Calculated properties

formula & symmetry & method & result \\
\hline
Ac2 Cs3 S6 U1 & C2/m, #12 & r²SCAN+rVV10 & shortest U–S bond length 2.87 Å; shortest Ac–S bond length 3.00 Å; shortest Cs–S bond length 3.51 Å \\
Al5 Mg1 Y6 & Cmmm, #65 & DFT-r2SCAN & shortest Y–Al bond length 3.09 Å; shortest Y–Mg bond length 3.17 Å \\